First-principles data

Task: estimate the rev-vdW-DF2 result for tetragonal hafnium germanide (Hf2Ge) [I4/mcm, No. 140] (under uniaxial strain of +1.5% in the [100] direction).
Answer: E_strained − E_unstrained 2.832 meV per atom and σ_uniaxial (tensile > 0) 3.147 GPa

Q: What does DFT (r2SCAN) give for orthorhombic potassium thallium sulfide (KTlS3) [Cmc21, No. 36] (strained +1.12% in shear between [001] and [010])?
A: The E_strained − E_unstrained is 0.089 meV per atom and the τ_shear is 0.095 GPa.

Task: estimate the PET-OMAD-S (machine-learned potential) result for monoclinic potassium sodium indium iodide (K2NaInI4) [P2/m, No. 10] (under uniaxial strain of +0.75% in the [010] direction).
Answer: E_strained − E_unstrained 0.083 meV per atom and σ_uniaxial (tensile > 0) 0.087 GPa

Q: What does MACE-MPA-0 (machine-learned potential) give for A15 Nb3Sn [Pm-3n] (-0.8% uniaxial strain along [001])?
A: The E_strained − E_unstrained is 0.696 meV per atom and the σ_uniaxial (tensile > 0) is -1.492 GPa.

Task: estimate the N12 result for trigonal AlAsIn2P2 [P3m1, No. 156] (+1% biaxial (0001) strain at constant perpendicular cell length).
Answer: E_strained − E_unstrained 2.495 meV per atom and direction-averaged in-plane stress σ_ip (positive for tension) 1.687 GPa

Q: What does PET-OMAD-S (machine-learned potential) give for 4H-elemental silver [P63/mmc, No. 194] (+1% isotropic strain within the (0001) plane)?
A: The E_strained − E_unstrained is 1.662 meV per atom and the direction-averaged in-plane stress σ_ip (positive for tension) is 1.527 GPa.

Q: What does DFT (PBEsol) give for rhombohedral lithium bismuth sulfide (LiBiS2) [R-3m, No. 166] (+1.5% biaxial (0001) strain at constant perpendicular cell length)?
A: The E_strained − E_unstrained is 3.559 meV per atom and the direction-averaged in-plane stress σ_ip (positive for tension) is 1.820 GPa.

Q: What does optPBE-vdW give for HfZrSi2O8 [I-4] (+1.2% biaxial strain in the (001) plane)?
A: The E_strained − E_unstrained is 3.969 meV per atom and the direction-averaged in-plane stress σ_ip (positive for tension) is 5.513 GPa.

Q: What does DFT (PBEsol) give for Sc3InN4 [Pm-3m] (-2% uniaxial strain along [111])?
A: The E_strained − E_unstrained is 5.272 meV per atom and the σ_uniaxial (tensile > 0) is -7.186 GPa.

Q: What does DFT (r2SCAN) give for wurtzite silicon carbide (strained +4.5% in shear between [11-20] and [1-100])?
A: The E_strained − E_unstrained is 13.94 meV per atom and the τ_shear is 9.591 GPa.

Task: estimate the BEEF-vdW result for orthorhombic Ta-Pt-Pd compound Ta2PtPd [Cmmm, No. 65] (+1.5% biaxial (001) strain at constant perpendicular cell length) (remark: doubtful).
Answer: E_strained − E_unstrained 11.56 meV per atom

Q: What does DFT (PBEsol) give for cubic potassium tantalum oxide (under uniaxial strain of -1% in the [111] direction)?
A: The E_strained − E_unstrained is 1.024 meV per atom and the σ_uniaxial (tensile > 0) is -2.589 GPa.

Q: What does SevenNet-0 (machine-learned potential) give for rhombohedral Al3As6Ga4P [R3m, No. 160] (under uniaxial strain of -3% in the [0001] direction)?
A: The E_strained − E_unstrained is 6.107 meV per atom and the σ_uniaxial (tensile > 0) is -2.783 GPa.

Q: What does DFT (PBEsol) give for rhombohedral ordered In0.5Ga0.5N [R-3m, No. 166] (-0.8% isotropic strain within the (10-10) plane)?
A: The E_strained − E_unstrained is 1.737 meV per atom and the direction-averaged in-plane stress σ_ip (positive for tension) is -2.823 GPa.

Q: What does r²SCAN+SOC give for triclinic As2Ba3N8O6P4 [P-1, No. 2] (+2.4% strain along the [001] axis, no transverse cell relaxation)?
A: The E_strained − E_unstrained is 4.875 meV per atom and the σ_uniaxial (tensile > 0) is 4.626 GPa.

Task: estimate the DFT (LDA) result for ScInAl2N4 [R-3m] (-3.6% biaxial strain in the (0001) plane).
Answer: E_strained − E_unstrained 49.35 meV per atom and direction-averaged in-plane stress σ_ip (positive for tension) -23.46 GPa

Q: What does DFT (LDA) give for trigonal silver aluminum disulfide (AgAlS2) [P3m1, No. 156] (+1% isotropic strain within the (10-10) plane)?
A: The E_strained − E_unstrained is 2.073 meV per atom and the direction-averaged in-plane stress σ_ip (positive for tension) is 1.886 GPa.

Q: What does DFT (r2SCAN) give for hexagonal lanthanum copper tin selenide (La3CuSnSe7) [P63, No. 173] (+1.2% isotropic strain within the (0001) plane)?
A: The E_strained − E_unstrained is 1.746 meV per atom and the direction-averaged in-plane stress σ_ip (positive for tension) is 0.887 GPa.

Q: What does mBEEF give for orthorhombic barium hexafluorozirconate (BaZrF6) [Cmme, No. 67] (+3% isotropic strain within the (001) plane)?
A: The E_strained − E_unstrained is 9.055 meV per atom and the direction-averaged in-plane stress σ_ip (positive for tension) is 3.375 GPa.

Task: estimate the DFT (PBEsol) result for rhombohedral ClLi4N [R-3m, No. 166] (+1% isotropic strain within the (0001) plane).
Answer: E_strained − E_unstrained 0.844 meV per atom and direction-averaged in-plane stress σ_ip (positive for tension) 1.101 GPa

Q: What does HSEsol give for AgCu8 [I4/mmm] (+2.4% biaxial strain in the (001) plane) (remark: doubtful)?
A: The E_strained − E_unstrained is 3.260 meV per atom.

Q: What does DFT (r2SCAN) give for Ca4Si2Se7S [Pm] (+1.6% biaxial strain in the (100) plane)?
A: The E_strained − E_unstrained is 2.477 meV per atom and the direction-averaged in-plane stress σ_ip (positive for tension) is 0.944 GPa.

Q: What does SevenNet-l3i5 (machine-learned potential) give for tetragonal Y-Co-Ga compound Y3Co2Ga [P4/mmm, No. 123] (-0.75% isotropic strain within the (001) plane)?
A: The E_strained − E_unstrained is 0.757 meV per atom and the direction-averaged in-plane stress σ_ip (positive for tension) is -0.786 GPa.

Task: estimate the LAK result for InAlP2 [I-42d] (+1.5% biaxial strain in the (001) plane).
Answer: E_strained − E_unstrained 3.877 meV per atom and direction-averaged in-plane stress σ_ip (positive for tension) 1.818 GPa

Q: What does optB88-vdW give for rhombohedral H2HfSe [R-3m, No. 166] (-3% isotropic strain within the (0001) plane)?
A: The E_strained − E_unstrained is 20.00 meV per atom and the direction-averaged in-plane stress σ_ip (positive for tension) is -8.879 GPa.

Q: What does DFT (PBEsol) give for SiGe [P-4m2] (+2% uniaxial strain along [100])?
A: The E_strained − E_unstrained is 3.675 meV per atom and the σ_uniaxial (tensile > 0) is 2.734 GPa.

Q: What does EAM (force field) give for W [Pm-3n] (-0.5% uniaxial strain along [110])?
A: The E_strained − E_unstrained is 0.236 meV per atom and the σ_uniaxial (tensile > 0) is -1.008 GPa.

Task: estimate the DFT (PBEsol) result for L12 NiPt3 (strained +6.75% in shear between [110] and [001]) (remark: doubtful).
Answer: E_strained − E_unstrained 23.90 meV per atom

Q: What does DFT (r2SCAN) give for GaNbO4 [C2/m] (+3% biaxial strain in the (010) plane)?
A: The E_strained − E_unstrained is 19.47 meV per atom and the direction-averaged in-plane stress σ_ip (positive for tension) is 7.688 GPa.

Task: estimate the DFT (PBEsol) result for brookite titania [Pbca, No. 61] (strained +2.25% in shear between [100] and [001]).
Answer: E_strained − E_unstrained 1.750 meV per atom and τ_shear 2.345 GPa

Q: What does DFT (PBEsol) give for orthorhombic In4S4SeTe [Imm2, No. 44] (strained +1.5% in shear between [010] and [001])?
A: The E_strained − E_unstrained is 0.263 meV per atom and the τ_shear is 0.182 GPa.

Q: What does MACE-MPA-0+D3(BJ) (machine-learned potential) give for hexagonal cesium scandium sulfide (CsScS2) [P63/mmc, No. 194] (under uniaxial strain of -1.5% in the [1-100] direction)?
A: The E_strained − E_unstrained is 1.306 meV per atom and the σ_uniaxial (tensile > 0) is -1.103 GPa.